TiS$_{2}$ in P6$_{3}$/mmc / DFT-LDA / reflectance at 589 nm: 27.40 % / refractive index at 589 nm: 2.891 / extinction coefficient at 589 nm: 0.888 / refractive index at 193 nm: 1.374 / extinction coefficient at 193 nm: 1.817; vs measured: TiS2 (P-3m1): refractive index = 3.79 (at 589 nm, only one index listed)
HfTa$_{4}$C$_{3}$N in Cm, +1% uniaxial strain along [100], other dimensions held / r2SCAN meta-GGA / reflectance at 589 nm: 59.13 % / refractive index at 589 nm: 3.257 / extinction coefficient at 589 nm: 3.708 / refractive index at 193 nm: 2.146 / extinction coefficient at 193 nm: 1.839
In$_{4}$N$_{2}$AsSb in P$\bar{4}$m2 / r2SCAN meta-GGA (remark: doubtful) / reflectance at 589 nm: 26.04 % / refractive index at 589 nm: 2.817
In3Ga5As7Sb in Pm / DFT (PBEsol) / reflectance at 589 nm: 41.60 % / refractive index at 589 nm: 4.044 / refractive index at 193 nm: 0.960 / extinction coefficient at 193 nm: 2.430
Ir$_{2}$CoNiAl$_{4}$ in P4/mmm / OFR2 / reflectance at 589 nm: 45.82 % / refractive index at 589 nm: 2.718 / extinction coefficient at 589 nm: 2.498 / refractive index at 193 nm: 2.429 / extinction coefficient at 193 nm: 1.922
Y$_{6}$RuO$_{12}$ in R$\bar{3}$ / DFT (PBEsol) / reflectance at 589 nm: 24.68 % / refractive index at 589 nm: 2.153 / extinction coefficient at 589 nm: 1.222 / refractive index at 193 nm: 2.427 / extinction coefficient at 193 nm: 0.853
Ru$_{6}$CoAu in Pm$\bar{3}$ / r2SCAN meta-GGA / reflectance at 589 nm: 68.16 % / refractive index at 589 nm: 2.736 / refractive index at 193 nm: 0.899 / extinction coefficient at 193 nm: 2.165
Cs$_{5}$AuO$_{2}$Se in P4/mmm / LAK / reflectance at 589 nm: 14.40 % / refractive index at 589 nm: 2.221 / extinction coefficient at 589 nm: 0.054 / refractive index at 193 nm: 1.437 / extinction coefficient at 193 nm: 0.848
Hf$_{4}$NbGa$_{3}$ in I4/mmm, on the lattice of Ti4NbGa3 / r2SCAN meta-GGA / reflectance at 589 nm: 60.70 % / refractive index at 589 nm: 5.111 / extinction coefficient at 589 nm: 3.830 / refractive index at 193 nm: 1.380 / extinction coefficient at 193 nm: 2.281
CaCoNiSi$_{2}$ in P4$_{2}$/mmc / DFT (PBEsol) / reflectance at 589 nm: 49.40 % / refractive index at 589 nm: 2.216 / extinction coefficient at 589 nm: 2.679 / refractive index at 193 nm: 1.960 / extinction coefficient at 193 nm: 1.782 / lowest optical phonon at the zone centre (negative if imaginary): 115.8 cm⁻¹
Ta$_{5}$AgIn$_{4}$ in P4/mmm, at 8 GPa / r2SCAN meta-GGA (remark: doubtful) / reflectance at 589 nm: 56.38 % / refractive index at 589 nm: 2.349 / extinction coefficient at 589 nm: 3.213
CuVO$_{3}$ in Im$\bar{3}$, +1.6% biaxial strain in the (111) plane, other dimensions held / DFT (PBEsol) / reflectance at 589 nm: 24.57 % / refractive index at 589 nm: 1.719 / extinction coefficient at 589 nm: 1.312 / refractive index at 193 nm: 1.813 / extinction coefficient at 193 nm: 1.184
Ni$_{5}$Ag$_{4}$ in I4/mmm / r2SCAN meta-GGA / reflectance at 589 nm: 61.45 % / refractive index at 589 nm: 2.020 / extinction coefficient at 589 nm: 3.441 / refractive index at 193 nm: 1.196 / extinction coefficient at 193 nm: 1.492
D0a TiCu$_{3}$ / r2SCAN meta-GGA / reflectance at 589 nm: 52.70 % / refractive index at 589 nm: 2.971 / extinction coefficient at 589 nm: 3.059 / refractive index at 193 nm: 1.248 / extinction coefficient at 193 nm: 1.698
Ir$_{4}$NiCu in P3m1, on the lattice of Co4NiCu / r2SCAN meta-GGA / reflectance at 589 nm: 73.96 % / refractive index at 589 nm: 2.683 / extinction coefficient at 589 nm: 5.258 / refractive index at 193 nm: 1.173 / extinction coefficient at 193 nm: 2.528
CaYPd$_{4}$Si$_{2}$P$_{2}$ in P4mm, +3% uniaxial strain along [110], other dimensions held / SG4 / reflectance at 589 nm: 47.18 % / refractive index at 589 nm: 2.692 / extinction coefficient at 589 nm: 2.599 / refractive index at 193 nm: 1.839 / extinction coefficient at 193 nm: 1.754
Cu3PO4 in P-43m / r2SCAN meta-GGA / reflectance at 589 nm: 13.31 % / refractive index at 589 nm: 2.098 / extinction coefficient at 589 nm: 0.288 / refractive index at 193 nm: 1.876 / extinction coefficient at 193 nm: 0.806
Cs$_{2}$LiAgBr$_{2}$Cl$_{2}$ in Pmm2 / r2SCAN meta-GGA / reflectance at 589 nm: 8.322 % / refractive index at 589 nm: 1.811 / extinction coefficient at 589 nm: 0.000 / refractive index at 193 nm: 2.236 / extinction coefficient at 193 nm: 0.306
MgAl2O4 spinel in Fd-3m, -1.5% uniaxial strain along [111] / DSH / reflectance at 589 nm: 5.072 % / refractive index at 589 nm: 1.581 / extinction coefficient at 589 nm: 0.000 / refractive index at 193 nm: 1.669 / extinction coefficient at 193 nm: 0.000; vs measured: unstrained MgAl2O4 (spinel, Fd-3m): refractive index = 1.72 (visible light)
Ca$_{3}$MgZn$_{2}$N$_{2}$Sb$_{2}$ in Pm / DFT (PBEsol) / reflectance at 589 nm: 40.45 % / refractive index at 589 nm: 4.285 / extinction coefficient at 589 nm: 0.924 / refractive index at 193 nm: 1.215 / extinction coefficient at 193 nm: 1.954
WC-type RuB / DFT (PBEsol) / reflectance at 589 nm: 44.57 % / refractive index at 589 nm: 3.591 / extinction coefficient at 589 nm: 2.199 / refractive index at 193 nm: 2.352 / extinction coefficient at 193 nm: 2.067
Ba$_{2}$AlPbS$_{6}$ in P4/mmm / DFT (PBEsol) / reflectance at 589 nm: 17.41 % / refractive index at 589 nm: 2.200 / extinction coefficient at 589 nm: 0.644 / refractive index at 193 nm: 1.612 / extinction coefficient at 193 nm: 1.784
Ca$_{2}$HfNbSe$_{6}$ in P4/mmm / DFT (PBEsol) / reflectance at 589 nm: 36.60 % / refractive index at 589 nm: 2.464 / extinction coefficient at 589 nm: 1.883 / refractive index at 193 nm: 1.652 / extinction coefficient at 193 nm: 1.711
ordered Cd$_{0.25}$Zn$_{0.75}$O in P$\bar{4}$m2, -0.75% biaxial strain in the (001) plane / DFT (PBEsol) / reflectance at 589 nm: 14.23 % / refractive index at 589 nm: 2.057 / extinction coefficient at 589 nm: 0.498 / refractive index at 193 nm: 2.005 / extinction coefficient at 193 nm: 0.576
CdOsBr$_{6}$ in R$\bar{3}$ / DFT (PBEsol) / reflectance at 589 nm: 22.45 % / refractive index at 589 nm: 2.591 / extinction coefficient at 589 nm: 0.686 / refractive index at 193 nm: 1.907 / extinction coefficient at 193 nm: 1.159
HgSe in P6$_{3}$/mmc / DFT-LDA / reflectance at 589 nm: 34.07 % / refractive index at 589 nm: 3.375 / extinction coefficient at 589 nm: 1.155 / refractive index at 193 nm: 1.432 / extinction coefficient at 193 nm: 1.665; vs measured: HgSe (F-43m): refractive index = 3.46 (at 589 nm)
TaCu$_{3}$ in Pmmn / DFT (PBEsol) / reflectance at 589 nm: 55.47 % / refractive index at 589 nm: 3.720 / extinction coefficient at 589 nm: 3.337 / refractive index at 193 nm: 1.320
Ta3SnO8 in P2 / revTPSS / reflectance at 589 nm: 18.77 % / refractive index at 589 nm: 2.487 / extinction coefficient at 589 nm: 0.295 / refractive index at 193 nm: 1.950 / extinction coefficient at 193 nm: 1.628
ZnIn$_{2}$SnO$_{6}$ in R3 / HSE06+BSE / reflectance at 589 nm: 13.92 % / refractive index at 589 nm: 2.190
PdCu2Zn2 in R-3m, on the lattice of PdAu2Zn2 / r2SCAN meta-GGA / reflectance at 589 nm: 67.34 % / refractive index at 589 nm: 1.299 / extinction coefficient at 589 nm: 3.260 / refractive index at 193 nm: 1.118 / extinction coefficient at 193 nm: 1.635
trigonal RuK2Cl6 in P-3m1 / DFT (PBEsol) / reflectance at 589 nm: 10.78 % / refractive index at 589 nm: 1.832 / extinction coefficient at 589 nm: 0.440 / refractive index at 193 nm: 1.275 / extinction coefficient at 193 nm: 0.503
α-TiPt, +4.5% uniaxial strain along [010] / r2SCAN meta-GGA / reflectance at 589 nm: 48.79 % / refractive index at 589 nm: 3.291 / extinction coefficient at 589 nm: 2.701 / refractive index at 193 nm: 1.506 / extinction coefficient at 193 nm: 2.509